First-principles data

| compound | symmetry | case | theory | volumetric change [%] |
|---|---|---|---|---|
| In7PAs6 | R3m, #160 | at 2 GPa | DFT (r2SCAN) | -3.101 |
| Al4Sb3As | R-3m, #166 | at 3 GPa | DFT (r2SCAN) | -3.825 |